Relaxed structures from a DFT study of Pt on Cd's site in Mg3CdTe4 (P-43m)

They can include metastable forms and reference structures, such as a clean host or a free molecule. Learned potentials proposed many of the starting structures, and made any amorphous part.

A periodic cell (Cd11Mg36PtTe48, charge +2), relaxed in r2SCAN+rVV10:
96
Lattice="6.4584 12.9167 6.4584 6.4584 6.4584 -12.9167 -6.4584 12.9167 -6.4584" pbc="T T T"
Mg 0.035 16.218 -16.232
Mg 3.247 12.896 -16.11
Te 1.623 17.737 -14.56
Te 4.822 27.463 -14.532
Cd -0.052 13.005 -12.922
Cd 6.48 12.958 -12.893
Mg 3.232 16.131 -12.936
Mg -3.22 16.153 -12.893
Cd 0.008 19.354 -12.878
Cd 6.448 19.365 -12.919
Mg 3.194 22.575 -12.94
Cd 6.436 25.794 -12.898
Mg 3.061 9.788 -12.824
Te 4.834 11.274 -11.309
Te 1.652 14.547 -11.281
Te 8.108 14.571 -11.252
Te 4.788 17.75 -11.297
Te 1.619 21.007 -11.27
Te 8.065 21.025 -11.263
Te 4.774 24.181 -11.295
Te 8.085 27.428 -11.26
Te -1.614 17.711 -11.25
Mg 6.412 9.584 -9.792
Mg 3.183 6.548 -9.71
Mg 3.238 12.902 -9.685
Mg 9.675 12.902 -9.686
Mg 6.41 16.147 -9.719
Mg 0.063 16.163 -9.667
Mg 3.203 19.368 -9.678
Mg 9.587 19.352 -9.677
Mg 0.009 22.604 -9.662
Mg 6.401 22.605 -9.68
Mg 3.217 25.842 -9.701
Mg -0.046 9.718 -9.628
Mg -3.183 12.978 -9.636
Te 8.063 11.192 -8.189
Te 4.812 27.551 -8.167
Te 4.849 8.05 -8.103
Te 1.676 11.252 -8.09
Te -1.538 14.53 -8.063
Te 4.821 14.546 -8.102
Te 7.994 17.767 -8.088
Te 4.757 21.036 -8.081
Te 1.629 24.228 -8.076
Te 8.014 24.238 -8.092
Te 1.631 17.767 -8.03
Te 11.187 20.934 -7.862
Mg 9.632 16.168 -6.561
Mg 3.27 9.67 -6.454
Cd 6.474 12.88 -6.523
Mg -3.171 16.118 -6.523
Cd 0.057 6.408 -6.416
Cd 0.11 12.903 -6.422
Mg 3.238 16.139 -6.448
Cd -0.013 19.406 -6.393
Cd 6.351 19.393 -6.449
Mg 3.186 22.627 -6.422
Mg -3.076 9.586 -6.291
Te 11.382 17.97 -5.059
Te -4.869 14.262 -5.012
Te 8.11 14.565 -4.873
Te 1.704 8.046 -4.81
Te -1.482 11.237 -4.775
Te 4.864 11.275 -4.833
Te 1.687 14.545 -4.782
Te -1.657 17.698 -4.803
Te 4.792 17.742 -4.79
Te 7.99 21.024 -4.807
Te 4.793 24.23 -4.793
Te 1.604 21.072 -4.716
Mg 3.272 6.428 -3.184
Mg 0.123 9.639 -3.163
Mg -3.146 12.792 -3.232
Mg 3.278 12.893 -3.206
Mg 0.012 16.117 -3.218
Mg 6.455 16.137 -3.249
Mg 3.2 19.365 -3.184
Mg 0.022 3.175 -3.131
Mg -0.007 22.687 -3.096
Te -1.659 14.532 -1.659
Te 8.13 17.724 -1.673
Te 1.632 4.809 -1.584
Te -1.61 8.091 -1.637
Te 4.829 8.106 -1.587
Te 1.694 11.286 -1.574
Te 4.843 14.563 -1.617
Te 1.621 17.717 -1.601
Te 4.843 20.958 -1.592
Te 1.709 24.284 -1.297
Cd 6.46 12.934 0.017
Mg 3.237 16.133 0.027
Mg 3.279 9.711 0.075
Te 4.855 11.341 1.728
Te 8.099 14.546 1.688
Te 4.858 17.68 1.702
Pt 6.445 12.964 6.295

A periodic cell (Cd11Mg36PtTe48, atomic moments summing to 1.4 μB), relaxed in r2SCAN+rVV10:
96
Lattice="6.4584 12.9167 6.4584 6.4584 6.4584 -12.9167 -6.4584 12.9167 -6.4584" pbc="T T T"
Mg 3.244 12.896 -16.128
Te 1.627 17.74 -14.569
Te 4.812 27.456 -14.541
Mg 3.157 9.76 -12.863
Cd 6.465 12.941 -12.907
Cd -0.04 12.964 -12.926
Mg 3.221 16.157 -12.925
Cd -0.006 19.372 -12.928
Cd 6.445 19.389 -12.925
Mg 3.21 22.587 -12.941
Cd 6.452 25.816 -12.915
Te 4.817 11.317 -11.273
Te 1.626 14.568 -11.28
Te 8.102 14.568 -11.268
Te -1.637 17.745 -11.28
Te 4.814 17.748 -11.282
Te 1.621 21.008 -11.284
Te 8.091 21.014 -11.268
Te 4.802 24.181 -11.298
Te 8.095 27.427 -11.264
Mg 6.443 9.625 -9.776
Mg 6.465 29.118 -9.769
Mg -0.027 9.701 -9.664
Mg 3.224 12.943 -9.675
Mg 9.679 12.906 -9.686
Mg -0.006 16.158 -9.677
Mg 6.456 16.162 -9.686
Mg 3.213 19.377 -9.684
Mg 0.006 22.614 -9.678
Mg 6.435 22.602 -9.685
Mg 3.231 25.84 -9.696
Mg -3.256 12.897 -9.626
Mg 9.698 19.412 -9.63
Te 4.824 8.091 -8.11
Te 8.07 11.234 -8.147
Te 1.644 11.283 -8.093
Te -1.625 14.546 -8.086
Te 4.825 14.571 -8.085
Te 1.623 17.753 -8.071
Te 8.077 17.757 -8.084
Te 4.793 21.019 -8.083
Te 1.635 24.22 -8.081
Te 8.046 24.223 -8.092
Te 4.815 27.525 -8.144
Te 11.247 21.041 -7.947
Mg 3.243 9.685 -6.461
Cd 0.018 12.917 -6.454
Cd 6.481 12.913 -6.484
Mg -3.268 16.093 -6.46
Mg 9.723 16.199 -6.467
Cd 6.433 19.386 -6.457
Mg 3.224 3.227 -6.45
Cd 0.041 6.417 -6.45
Mg -3.16 9.611 -6.39
Mg 3.225 16.153 -6.448
Cd -0.015 19.38 -6.423
Mg 3.204 22.609 -6.435
Te -4.968 14.387 -4.996
Te 11.433 17.895 -4.999
Te 1.655 8.086 -4.816
Te -1.592 11.266 -4.805
Te 4.841 11.291 -4.83
Te 1.644 14.55 -4.811
Te 8.12 14.576 -4.846
Te -1.668 17.703 -4.823
Te 4.814 17.747 -4.814
Te 1.611 21.028 -4.777
Te 8.054 21.027 -4.807
Te 4.8 24.221 -4.812
Mg -3.278 12.893 -3.306
Mg 9.737 19.393 -3.309
Mg 3.243 6.458 -3.208
Mg 0.037 9.682 -3.204
Mg 3.25 12.921 -3.22
Mg -0.012 16.13 -3.227
Mg 6.472 16.154 -3.235
Mg 3.212 19.368 -3.215
Mg -0.002 3.192 -3.148
Mg 0.008 22.642 -3.14
Te -1.679 14.528 -1.678
Te 8.149 17.744 -1.68
Te 1.639 4.832 -1.613
Te -1.633 8.102 -1.634
Te 4.828 8.111 -1.614
Te 1.661 11.292 -1.611
Te 4.843 14.563 -1.627
Te 1.626 17.719 -1.626
Te 4.843 20.964 -1.621
Te 1.675 24.173 -1.469
Mg 3.256 9.714 0.042
Cd 6.463 12.929 0.027
Mg 3.239 16.145 0.017
Te 4.844 11.315 1.695
Te 8.097 14.548 1.675
Te 4.854 17.711 1.665
Pt 6.457 12.919 6.197

A periodic cell (Cd11Mg36PtTe48, charge -2), relaxed in r2SCAN+rVV10:
96
Lattice="6.4584 12.9167 6.4584 6.4584 6.4584 -12.9167 -6.4584 12.9167 -6.4584" pbc="T T T"
Te 4.803 14.552 -14.565
Te 4.78 27.47 -14.554
Te 1.607 17.737 -14.538
Mg 3.156 22.654 -13.007
Cd 6.44 12.929 -12.9
Mg 3.219 16.155 -12.928
Cd -0.017 19.419 -12.937
Cd 6.419 25.876 -12.894
Mg 3.47 9.466 -12.811
Pt 6.01 7.388 -12.303
Te 4.766 11.377 -11.263
Te 8.101 14.543 -11.259
Te 1.63 14.563 -11.291
Te 4.835 17.738 -11.284
Te -1.637 17.753 -11.293
Te 1.641 21.028 -11.286
Te 4.816 24.157 -11.294
Te 8.089 27.473 -11.254
Mg 6.085 9.125 -10.298
Mg 6.395 29.161 -9.778
Mg 6.457 16.137 -9.667
Mg 0.006 16.16 -9.709
Mg 3.238 19.386 -9.699
Mg 6.495 22.617 -9.654
Mg 3.251 25.834 -9.702
Mg 9.62 12.831 -9.617
Mg 3.196 12.953 -9.646
Mg 9.719 19.343 -9.633
Mg 9.633 25.784 -9.647
Te 7.929 11.084 -8.281
Te 4.742 8.09 -8.064
Te 1.603 11.308 -8.066
Te -1.628 14.562 -8.149
Te 4.831 14.551 -8.056
Te 1.646 17.748 -8.091
Te 8.085 17.72 -8.059
Te 4.821 21.012 -8.083
Te 1.646 24.212 -8.082
Te 4.869 27.463 -8.124
Te 8.167 24.087 -7.993
Cd 6.574 12.823 -6.566
Mg -3.194 16.177 -6.493
Cd 6.494 25.79 -6.488
Mg 3.257 29.024 -6.469
Mg 3.223 9.727 -6.444
Cd -0.046 12.963 -6.441
Mg 3.24 16.152 -6.44
Mg 9.798 16.256 -6.367
Cd 0.036 19.404 -6.429
Cd 6.472 19.384 -6.433
Mg 3.244 22.616 -6.432
Te -4.574 14.494 -4.885
Te 8.126 14.53 -4.872
Te 11.385 17.965 -4.893
Te 1.643 8.092 -4.828
Te -1.618 11.242 -4.833
Te 4.849 11.316 -4.83
Te 1.634 14.562 -4.804
Te 4.829 17.732 -4.794
Te -1.612 17.776 -4.821
Te 1.652 21.034 -4.787
Te 8.076 20.999 -4.765
Te 4.808 24.236 -4.807
Mg 0.003 3.214 -3.212
Mg 3.226 6.458 -3.227
Mg 0 9.671 -3.237
Mg 6.465 9.708 -3.226
Mg -3.204 12.861 -3.208
Mg 3.232 12.906 -3.223
Mg 6.484 16.087 -3.249
Mg -0.009 16.165 -3.213
Mg 9.683 19.296 -3.22
Mg 3.235 19.377 -3.2
Mg 6.439 22.622 -3.231
Mg 0.077 22.66 -3.106
Mg 3.126 25.732 -3.117
Te 1.624 4.848 -1.63
Te 4.838 8.093 -1.639
Te 1.64 11.265 -1.626
Te -1.627 14.546 -1.625
Te 4.824 14.536 -1.622
Te 1.627 17.748 -1.603
Te 8.059 17.69 -1.604
Te 4.804 21.041 -1.62
Te 1.466 24.339 -1.458
Mg 3.123 22.68 -0.062
Mg 3.242 9.671 0.021
Cd 0.023 12.947 0.012
Cd 6.465 12.919 0.048
Mg 3.238 16.146 0.023
Cd 6.437 19.386 -0.013
Te 4.826 17.754 1.645
Te 4.843 11.243 1.653
Te 1.666 14.536 1.668
Te 8.132 14.544 1.652
Te 4.901 14.494 4.776

A periodic cell (Cd11Mg36PtTe48, charge -1, atomic moments summing to 0.7 μB), relaxed in r2SCAN+rVV10:
96
Lattice="6.4584 12.9167 6.4584 6.4584 6.4584 -12.9167 -6.4584 12.9167 -6.4584" pbc="T T T"
Te 1.611 17.748 -14.631
Te 4.811 27.436 -14.56
Mg 3.198 16.175 -12.968
Cd -0.011 19.371 -12.975
Mg 3.216 22.584 -12.959
Mg 3.199 9.707 -12.902
Cd 6.451 25.814 -12.916
Te 4.812 11.312 -11.284
Te 1.631 14.573 -11.304
Te 4.798 17.75 -11.307
Te -1.634 17.753 -11.299
Te 1.614 21.002 -11.303
Te 4.809 24.163 -11.295
Te 8.091 27.426 -11.263
Te 8.109 20.978 -11.243
Mg 6.493 9.613 -9.829
Mg 6.398 29.113 -9.805
Mg 3.219 12.935 -9.699
Mg 0.003 16.162 -9.7
Mg 6.441 16.162 -9.708
Mg 3.217 19.384 -9.694
Mg 0.01 22.612 -9.686
Mg 6.456 22.588 -9.684
Mg 3.232 25.826 -9.695
Mg 9.688 25.803 -9.673
Mg -3.296 12.877 -9.557
Mg 9.75 19.417 -9.556
Te 4.825 8.079 -8.174
Te 8.067 11.239 -8.149
Te 1.639 11.283 -8.105
Te -1.609 14.566 -8.103
Te 4.817 14.562 -8.101
Te 8.062 17.732 -8.094
Te 1.63 17.756 -8.082
Te 4.795 21.019 -8.078
Te 1.633 24.21 -8.072
Te 8.05 24.211 -8.077
Te 4.811 27.497 -8.125
Te 11.306 20.985 -7.901
Mg 3.25 9.66 -6.504
Cd 0.006 12.914 -6.46
Cd 6.46 12.883 -6.498
Mg 3.228 16.149 -6.454
Mg 9.667 16.119 -6.472
Mg -3.217 16.159 -6.471
Cd 6.446 19.378 -6.451
Cd 6.409 25.859 -6.461
Mg -3.209 9.646 -6.425
Cd 0.018 19.41 -6.426
Mg 3.219 22.618 -6.418
Te -4.864 14.504 -5.036
Te 11.316 17.764 -5.028
Te 1.649 8.097 -4.836
Te -1.608 11.269 -4.816
Te 4.821 11.263 -4.841
Te 1.649 14.542 -4.814
Te 8.071 14.512 -4.839
Te -1.611 17.744 -4.831
Te 4.814 17.738 -4.807
Te 1.628 21.04 -4.764
Te 8.064 21.022 -4.806
Te 4.792 24.234 -4.784
Mg -3.305 12.955 -3.364
Mg 9.744 19.316 -3.353
Mg 3.243 6.473 -3.231
Mg 0.028 9.694 -3.221
Mg 3.254 12.91 -3.222
Mg -0.013 16.125 -3.227
Mg 6.474 16.137 -3.228
Mg -3.232 19.353 -3.242
Mg 3.215 19.366 -3.201
Mg 6.427 22.605 -3.214
Mg -0.039 3.162 -3.106
Mg 0.05 22.669 -3.091
Te -1.638 8.106 -1.65
Te -1.665 14.517 -1.675
Te 8.13 17.733 -1.66
Te 1.647 4.851 -1.644
Te 4.831 8.114 -1.62
Te 1.662 11.286 -1.613
Te 4.843 14.546 -1.613
Te 1.634 17.699 -1.614
Te 4.839 20.969 -1.61
Te 1.615 24.224 -1.417
Cd 0.003 6.476 -0.006
Mg 3.266 9.721 0.05
Cd -0.001 12.943 -0.006
Mg 3.239 16.123 0.042
Mg 9.671 16.126 0.014
Cd 6.485 19.324 0.008
Cd 6.471 12.923 0.061
Te 1.642 8.106 1.641
Te 4.848 11.299 1.716
Te 8.099 14.552 1.701
Te 4.853 17.706 1.672
Pt 6.446 12.905 6.432

A periodic cell (Cd11Mg36PtTe48, charge +1, atomic moments summing to 2 μB), relaxed in r2SCAN+rVV10:
96
Lattice="6.4584 12.9167 6.4584 6.4584 6.4584 -12.9167 -6.4584 12.9167 -6.4584" pbc="T T T"
Pt 0.003 19.367 -19.36
Te 1.533 20.907 -17.839
Mg 3.235 12.906 -16.134
Mg 0.033 16.153 -16.148
Mg 3.225 19.338 -16.146
Te 4.814 14.563 -14.556
Te 4.805 20.999 -14.567
Te 1.626 17.746 -14.538
Te 4.823 27.457 -14.546
Mg 3.236 9.68 -12.872
Cd -0.001 12.923 -12.91
Cd 6.459 12.95 -12.913
Mg 3.231 16.149 -12.906
Cd -0.001 19.376 -12.887
Cd 6.46 19.375 -12.912
Mg 3.225 22.591 -12.915
Cd 6.459 25.811 -12.913
Te 4.831 11.293 -11.287
Te 1.632 14.554 -11.276
Te 8.102 14.563 -11.271
Te -1.641 17.737 -11.269
Te 4.822 17.749 -11.278
Te 1.636 21.011 -11.27
Te 8.112 21.004 -11.255
Te 4.824 24.182 -11.281
Te 8.091 27.456 -11.277
Mg 3.229 6.497 -9.687
Mg -0.01 9.697 -9.674
Mg 6.422 9.68 -9.693
Mg 3.231 12.921 -9.683
Mg 9.682 12.91 -9.69
Mg -3.236 12.955 -9.677
Mg 0.004 16.154 -9.678
Mg 6.453 16.151 -9.689
Mg 9.693 19.343 -9.675
Mg 3.222 19.371 -9.676
Mg 6.457 22.595 -9.677
Mg 3.236 25.827 -9.693
Te 4.829 8.087 -8.083
Te 1.644 11.277 -8.096
Te 8.092 11.253 -8.116
Te -1.627 14.546 -8.084
Te 4.827 14.556 -8.093
Te 1.625 17.749 -8.072
Te 8.081 17.751 -8.083
Te 4.806 21.019 -8.086
Te 1.639 24.201 -8.097
Te 8.109 24.174 -8.074
Te 4.827 27.484 -8.112
Te 11.391 20.9 -7.975
Mg 3.235 3.238 -6.458
Cd 0.001 6.463 -6.452
Mg 3.235 9.693 -6.45
Cd 0.027 12.918 -6.456
Cd 6.471 12.919 -6.473
Mg -3.235 16.139 -6.491
Mg 3.229 16.147 -6.456
Mg 9.691 16.154 -6.494
Cd 6.429 19.38 -6.455
Mg -3.237 9.696 -6.415
Cd -0.015 19.381 -6.441
Mg 3.213 22.606 -6.448
Te 11.375 17.841 -4.917
Te 1.638 8.093 -4.82
Te -1.623 11.288 -4.826
Te 4.841 11.289 -4.83
Te 1.643 14.553 -4.818
Te 8.121 14.567 -4.834
Te -1.659 17.714 -4.822
Te 4.813 17.744 -4.815
Te 1.62 21.027 -4.786
Te 8.076 21.011 -4.819
Te 4.797 24.209 -4.804
Mg 0.037 3.22 -3.214
Mg 3.231 6.462 -3.221
Mg 0.008 9.689 -3.222
Mg 6.457 9.688 -3.225
Mg 3.237 12.912 -3.233
Mg -0.002 16.134 -3.23
Mg 6.46 16.146 -3.24
Mg 3.22 19.37 -3.216
Mg -0.039 22.615 -3.215
Te 8.105 17.747 -1.653
Te 1.627 4.832 -1.622
Te 4.821 8.098 -1.626
Te 1.638 11.29 -1.632
Te 4.824 14.559 -1.644
Te 1.633 17.723 -1.63
Te 4.797 21.026 -1.621
Te 1.533 24.302 -1.529
Mg 3.227 9.694 0.002
Cd 6.458 12.921 -0.023
Mg 3.233 16.136 0.006
Te 4.831 11.294 1.632
Te 8.091 14.55 1.627
Te 4.836 17.714 1.658

A periodic cell (Cd5Mg18PtTe24, charge -2), relaxed in r2SCAN+rVV10 with forces of up to 0.13 eV/Å left:
48
Lattice="6.4584 -6.4584 6.4584 6.4584 -6.4584 -6.4584 6.4584 12.9167 0" pbc="T T T"
Te 7.949 -4.935 -4.951
Te 11.366 4.904 -4.886
Te 11.267 -1.626 -4.848
Mg 9.605 -6.387 -3.315
Mg 6.509 -3.289 -3.309
Mg 12.895 3.301 -3.275
Mg 9.762 6.434 -3.282
Mg 12.914 -3.205 -3.236
Mg 9.685 0.026 -3.245
Mg 6.462 3.233 -3.226
Te 11.273 -4.819 -1.659
Te 8.087 -1.623 -1.659
Te 14.585 -1.63 -1.661
Te 4.784 1.654 -1.654
Te 8.127 -8.091 -1.644
Te 4.815 -4.782 -1.642
Te 11.294 1.643 -1.643
Te 8.092 4.85 -1.642
Mg 9.77 -9.746 -0.081
Mg 3.155 -3.146 -0.079
Cd 12.899 -6.484 -0.019
Cd 6.471 -6.439 -0.044
Mg 9.679 -3.225 -0.011
Mg 16.22 -3.155 0.046
Cd 6.414 -0.003 -0.033
Cd 12.961 0.016 -0.016
Pt 19.307 -0.039 -0.002
Mg 9.702 3.257 -0.008
Cd 6.457 6.506 0.001
Mg 3.142 3.167 0.061
Te 11.269 -8.097 1.635
Te 8.098 -4.808 1.637
Te 14.544 -4.806 1.601
Te 4.796 -1.619 1.625
Te 11.29 -1.619 1.62
Te 8.082 1.645 1.609
Te 14.584 1.644 1.623
Te 11.293 4.84 1.627
Te 8.107 8.121 1.635
Mg 9.685 0.019 3.227
Mg 13.003 3.294 3.246
Mg 9.617 -6.531 3.27
Mg 6.38 -3.268 3.253
Mg 9.756 6.545 3.257
Te 8.097 -1.646 4.795
Te 11.283 1.672 4.791
Te 4.938 -4.915 4.893
Te 14.427 4.934 4.905

A periodic cell (Cd5Mg18PtTe24, charge +2), relaxed in HSE06:
48
Lattice="6.4584 -6.4584 6.4584 6.4584 -6.4584 -6.4584 6.4584 12.9167 0" pbc="T T T"
Te 8.021 -5.131 -5.096
Te 11.329 5.145 -5.084
Te 11.254 -1.677 -4.844
Te 8.111 1.68 -4.845
Mg 6.436 -3.312 -3.358
Mg 12.924 3.316 -3.359
Mg 9.759 -6.594 -3.258
Mg 9.682 0.002 -3.262
Mg 9.598 6.603 -3.248
Te 4.873 -4.85 -1.676
Te 11.215 -4.849 -1.675
Te 8.106 -1.743 -1.745
Te 11.265 1.742 -1.744
Te 8.152 4.848 -1.67
Te 14.503 4.843 -1.68
Te 14.42 -1.594 -1.619
Te 4.956 1.592 -1.61
Te 1.764 -1.543 -1.329
Te 17.623 1.54 -1.304
Mg 16.061 -3.2 -0.11
Mg 3.31 3.205 -0.116
Cd 6.462 -6.464 0.031
Cd 12.9 -6.404 -0.014
Mg 9.667 -3.248 0.015
Cd 6.569 -0.11 0.002
Cd 12.806 0.101 -0.006
Mg 9.705 3.249 0.017
Cd 6.475 6.405 -0.004
Mg 3.421 -3.349 0.124
Mg 15.954 3.346 0.131
Te 11.27 -8.08 1.631
Te 11.258 -1.617 1.623
Te 8.114 1.619 1.624
Te 8.103 8.088 1.636
Te 8.097 -4.872 1.695
Te 4.972 -1.751 1.725
Te 14.39 1.751 1.721
Te 11.272 4.877 1.696
Mg 12.935 -3.186 3.207
Mg 9.69 0.004 3.244
Mg 6.432 3.187 3.204
Mg 9.784 -6.397 3.265
Mg 9.599 6.41 3.274
Mg 6.529 -3.355 3.401
Mg 12.839 3.355 3.398
Te 8.093 -1.632 4.877
Te 11.282 1.636 4.887
Pt 12.919 6.441 6.239

A periodic cell (Cd5Mg18PtTe24, charge +1, net moment 3 μB), relaxed in HSE06:
48
Lattice="6.4584 -6.4584 6.4584 6.4584 -6.4584 -6.4584 6.4584 12.9167 0" pbc="T T T"
Pt 6.454 -6.455 -6.451
Te 7.992 -4.931 -4.923
Te 11.378 4.933 -4.923
Te 11.27 -1.659 -4.838
Te 8.102 1.661 -4.838
Mg 9.686 0.001 -3.258
Mg 9.689 -6.512 -3.242
Mg 6.416 -3.233 -3.243
Mg 12.952 3.234 -3.243
Mg 9.683 6.515 -3.243
Te 11.248 -4.833 -1.667
Te 8.102 -1.668 -1.679
Te 11.272 1.666 -1.677
Te 8.125 4.832 -1.67
Te 4.808 -4.806 -1.621
Te 14.515 -1.619 -1.621
Te 4.858 1.618 -1.619
Te 14.563 4.806 -1.625
Te 1.532 -1.531 -1.518
Te 17.834 1.537 -1.521
Mg 9.688 -9.686 0.049
Cd 12.894 -6.426 -0.001
Mg 9.692 -3.228 -0.006
Mg 16.137 -3.218 -0.043
Cd 6.5 -0.039 -0.005
Cd 12.875 0.035 -0.004
Mg 3.235 3.219 -0.043
Mg 9.68 3.228 -0.007
Cd 6.481 6.423 -0.003
Cd 12.916 6.457 0
Mg 9.682 9.688 0.049
Te 8.093 -4.83 1.626
Te 11.273 -1.623 1.63
Te 8.097 1.625 1.63
Te 11.277 4.831 1.626
Te 11.259 -8.064 1.657
Te 4.854 -1.668 1.655
Te 14.515 1.671 1.655
Te 8.11 8.067 1.656
Mg 12.915 -3.216 3.219
Mg 9.685 0.001 3.236
Mg 6.454 3.217 3.219
Mg 9.679 -6.409 3.256
Mg 6.51 -3.246 3.254
Mg 12.859 3.248 3.255
Mg 9.691 6.412 3.254
Te 8.08 -1.62 4.849
Te 11.292 1.619 4.851

A periodic cell (Cd5Mg18PtTe24, net moment 2 μB), relaxed in HSE06:
48
Lattice="6.4584 -6.4584 6.4584 6.4584 -6.4584 -6.4584 6.4584 12.9167 0" pbc="T T T"
Te 7.941 -4.989 -5.004
Te 11.424 4.995 -5.002
Te 11.266 -1.659 -4.838
Te 8.101 1.662 -4.839
Mg 9.637 -6.483 -3.311
Mg 6.449 -3.287 -3.317
Mg 12.92 3.291 -3.318
Mg 9.73 6.487 -3.309
Mg 9.685 0.003 -3.244
Te 11.223 -4.843 -1.674
Te 8.091 -1.688 -1.688
Te 11.281 1.691 -1.688
Te 8.147 4.844 -1.674
Te 14.523 4.843 -1.65
Te 4.851 -4.844 -1.649
Te 14.513 -1.636 -1.615
Te 4.859 1.636 -1.611
Te 1.688 -1.667 -1.467
Te 17.692 1.661 -1.454
Cd 6.458 -6.46 0.023
Cd 12.889 -6.43 -0.01
Mg 9.664 -3.252 0.013
Mg 16.175 -3.178 0.004
Cd 6.488 -0.05 -0.013
Cd 12.885 0.047 -0.015
Mg 3.195 3.181 0.003
Mg 9.707 3.253 0.014
Cd 6.485 6.429 -0.007
Mg 3.309 -3.308 0.07
Mg 16.064 3.307 0.071
Te 11.27 -1.625 1.621
Te 8.099 1.629 1.621
Te 11.264 -8.048 1.664
Te 8.08 -4.841 1.691
Te 4.877 -1.671 1.674
Te 14.491 1.671 1.672
Te 11.289 4.844 1.691
Te 8.107 8.051 1.666
Mg 12.923 -3.211 3.227
Mg 9.686 0.003 3.238
Mg 6.444 3.213 3.226
Mg 9.671 -6.462 3.319
Mg 6.45 -3.275 3.334
Mg 12.918 3.274 3.331
Mg 9.703 6.468 3.322
Te 8.092 -1.622 4.855
Te 11.28 1.623 4.859
Pt 12.92 6.451 6.198

A periodic cell (Cd5Mg18PtTe24, charge -1, net moment 1 μB), relaxed in HSE06:
48
Lattice="6.4584 -6.4584 6.4584 6.4584 -6.4584 -6.4584 6.4584 12.9167 0" pbc="T T T"
Te 8.047 -4.847 -5.027
Te 11.314 4.86 -4.998
Te 11.311 -1.592 -4.813
Te 8.057 1.609 -4.822
Mg 9.611 -6.423 -3.361
Mg 6.486 -3.281 -3.35
Mg 12.884 3.294 -3.337
Mg 9.755 6.44 -3.339
Mg 12.908 -3.229 -3.222
Mg 9.682 0.013 -3.207
Mg 6.48 3.252 -3.217
Te 8.068 -8.06 -1.683
Te 4.862 -4.844 -1.677
Te 11.229 -4.838 -1.673
Te 8.082 -1.671 -1.659
Te 8.146 4.856 -1.651
Te 14.536 -1.641 -1.616
Te 4.86 1.658 -1.61
Te 11.294 1.681 -1.649
Te 11.322 -11.291 -1.417
Te 1.637 -1.606 -1.429
Mg 9.641 -9.639 0.002
Cd 12.851 -6.468 -0.01
Cd 6.472 -6.449 0.008
Mg 3.291 -3.268 0.007
Mg 9.666 -3.252 0.017
Mg 16.132 -3.254 0.018
Cd 6.467 -0.034 0.005
Cd 12.928 0.045 0.001
Mg 3.251 3.271 0.01
Mg 9.727 3.276 0.029
Cd 6.531 6.486 0.022
Te 11.287 -1.629 1.621
Te 8.104 1.649 1.623
Te 11.228 -8.055 1.674
Te 8.086 -4.83 1.697
Te 4.868 -1.665 1.675
Te 14.52 1.681 1.672
Te 11.313 4.855 1.702
Te 8.161 8.077 1.694
Mg 9.706 0.019 3.224
Mg 9.639 -6.477 3.362
Mg 6.431 -3.28 3.356
Mg 12.971 3.305 3.36
Mg 9.767 6.502 3.374
Te 8.102 -1.591 4.83
Te 11.302 1.621 4.845
Pt 12.919 6.445 6.439

A periodic cell (Cd5Mg18PtTe24, charge -2), relaxed in HSE06:
48
Lattice="6.4584 -6.4584 6.4584 6.4584 -6.4584 -6.4584 6.4584 12.9167 0" pbc="T T T"
Pt 5.76 -5.565 -5.657
Te 8.223 -4.941 -4.908
Te 11.421 4.906 -4.87
Te 8.14 1.676 -4.838
Mg 6.179 -3.649 -3.664
Mg 9.895 6.594 -3.398
Mg 9.669 -6.52 -3.189
Mg 9.649 -0.051 -3.221
Mg 12.953 3.313 -3.213
Te 7.973 -1.769 -1.82
Te 11.307 -4.811 -1.658
Te 11.274 1.635 -1.673
Te 4.861 1.677 -1.666
Te 8.165 4.918 -1.73
Te 14.562 -1.626 -1.648
Te 8.21 -8.205 -1.512
Te 4.818 -4.811 -1.529
Mg 9.622 -3.198 -0.098
Mg 3.159 -3.109 -0.058
Cd 6.496 -0.072 -0.124
Mg 9.692 3.285 -0.059
Cd 6.53 6.503 -0.053
Cd 6.53 -6.498 -0.015
Cd 12.937 -6.421 0.008
Mg 16.232 -3.127 0.041
Cd 12.915 0.022 -0.021
Mg 3.242 3.231 0.011
Mg 9.967 -9.929 0.154
Te 8.122 -4.799 1.622
Te 4.863 -1.615 1.617
Te 11.255 -1.633 1.585
Te 8.098 1.629 1.551
Te 11.281 4.83 1.628
Te 4.872 4.871 1.596
Te 8.114 8.129 1.639
Te 11.255 -7.975 1.656
Te 14.488 1.657 1.66
Mg 6.462 -3.222 3.232
Mg 12.951 -3.178 3.212
Mg 9.704 0.041 3.203
Mg 6.477 3.229 3.182
Mg 9.604 -6.483 3.327
Mg 12.992 3.347 3.304
Mg 9.728 6.513 3.251
Te 4.957 -4.89 4.813
Te 8.117 -1.598 4.82
Te 11.289 1.674 4.809
Te 7.971 -7.944 4.95

A periodic cell (Cd5Mg18PtTe24, charge +4), relaxed in HSE06:
48
Lattice="6.4584 -6.4584 6.4584 6.4584 -6.4584 -6.4584 6.4584 12.9167 0" pbc="T T T"
Pt 6.448 -6.448 -6.409
Te 7.998 -4.967 -5.037
Te 11.375 4.97 -5.035
Te 11.277 -1.664 -4.836
Te 8.099 1.657 -4.83
Mg 9.692 -0.001 -3.281
Mg 9.795 -6.577 -3.178
Mg 6.356 -3.152 -3.202
Mg 13.015 3.15 -3.203
Mg 9.584 6.583 -3.179
Te 4.822 -4.815 -1.651
Te 11.237 -4.801 -1.675
Te 8.131 -1.682 -1.714
Te 11.257 1.672 -1.709
Te 8.144 4.793 -1.683
Te 14.56 4.809 -1.661
Te 14.469 -1.59 -1.608
Te 4.909 1.582 -1.604
Te 1.485 -1.433 -1.436
Te 17.863 1.443 -1.447
Mg 16.013 -3.328 -0.167
Mg 3.363 3.326 -0.176
Cd 12.879 -6.369 -0.012
Mg 9.695 -3.205 -0.007
Cd 6.58 -0.058 -0.006
Cd 12.804 0.046 -0.002
Mg 9.683 3.196 -0.013
Cd 6.504 6.36 -0.018
Cd 12.922 6.451 -0.023
Mg 3.319 -3.307 0.119
Mg 16.059 3.304 0.123
Te 11.256 -8.042 1.638
Te 8.079 -4.837 1.598
Te 4.89 -1.672 1.647
Te 11.261 -1.628 1.642
Te 8.116 1.625 1.64
Te 11.291 4.834 1.595
Te 8.114 8.046 1.631
Te 14.479 1.675 1.653
Mg 9.746 -6.3 3.184
Mg 6.603 -3.204 3.211
Mg 12.913 -3.209 3.198
Mg 9.684 -0.004 3.233
Mg 6.46 3.204 3.198
Mg 12.757 3.197 3.213
Mg 9.624 6.299 3.178
Te 8.053 -1.595 4.871
Te 11.316 1.586 4.877
